aqueous-phase scission of the Si-O linkage by H3PO4 in the Si(CH3)3-OH cluster representing a low-κ SiCOH dielectric, 3 extra explicit H2O, [etchant] = 1 M, direct route, no adduct
functional: LC-ωPBE-D3(BJ)/SMD//B3LYP-D4
remark: this method missed its lab check; a structure keeps a stray imaginary mode
Gibbs energy of the transition state relative to the separated reactants (Si-O forms and Si-O breaks, 25 °C): 87.9 kJ/mol